First-principles data

Task: estimate the r2SCAN+rVV10 result for LiInTeSe (Cc).
Answer: cell volume per atom 29.1 Å3/atom